First-principles data

| compound | space group | theory | result |
|---|---|---|---|
| Gd5Sn3 | P63/mcm | DFT (r2SCAN) | ρλ product along the least favorable axis 155 ×10⁻¹⁶ Ω m²; current spin polarization 67 % |
| FrCuAm2S4 | Cmcm | r2SCAN+rVV10 | ρλ product along the least favorable axis 96.7 ×10⁻¹⁶ Ω m²; current spin polarization 100 % |
| ScTaPd14 | P4/mmm | DFT (r2SCAN) | ρλ product along the least favorable axis 13.7 ×10⁻¹⁶ Ω m² |
| La6Sb2TeS3 | C2/m | r2SCAN+rVV10 | ρλ product along the least favorable axis 31.8 ×10⁻¹⁶ Ω m² |